Simulation summary

Crystal	Space group	Case	Theory	Work function [eV]	lab value
LaCuPb(10-12)	#194	-	r²SCAN+rVV10	3.21	-
Rh2Si(001)	#62	-	r2SCAN meta-GGA	4.65	-
VW(110)	#129	-	DFT (PBE)	4.79	-
Hf7Rh8Hg3Cd2(001)	#123	same facet, different termination	r²SCAN+rVV10	4.57	-
Nb4BeAs(001)	#124	-	r2SCAN meta-GGA	4.61	-
Y2Fe(100)	#140	-	DFT (PBE)	2.55	-
Pd2Pb2Ge	Cmc21	(010) surface	r²SCAN+rVV10	4.26	-
SrAu2Ge2(112)	#139	-	DFT (PBE)	4.01	-
CoBe3(111)	#221	without spin polarization	DFT (PBE)	5.12	-
SrNi2As2	I4/mmm	(103) surface, no spin	r2SCAN meta-GGA	3.76	-
ZrNi2As(100)	#225	without spin polarization	DFT (PBE)	3.93	-
CuS2(201)	#205	-	r2SCAN meta-GGA	5.36	-
LaRuSi3(110)	#107	-	r2SCAN meta-GGA	4.19	-
Ba2Pt2H(001)	#71	-	r2SCAN meta-GGA	1.91	-
ThAsS(001)	#129	-	r²SCAN+rVV10	3.45	-
4H-Ag(10-11)	#194	-	r2SCAN meta-GGA	4.30	Ag (Fm-3m): work function = 4.7 eV (photoelectric)
LiPdTe(110)	#216	-	r²SCAN+rVV10	4.55	-
ZrPSe(001)	#129	-	r²SCAN+rVV10	4.49	-
rutile RuO2(110)	-	-	DFT (PBE)	5.39	RuO2 (tetragonal, P42/mnm): work function = 5.2 eV
AcPdGe(0001)	#194	-	r2SCAN meta-GGA	1.89	-
La9InN6	Cmmm	(010) surface	DFT (PBE)	2.10	-
RePt(100)	#51	-	DFT (PBE)	5.37	-
ThFe2Si2	I4/mmm	(103) surface, no spin	DFT (PBE)	3.94	-
Th3Si2(100)	#127	-	DFT (PBE)	2.97	-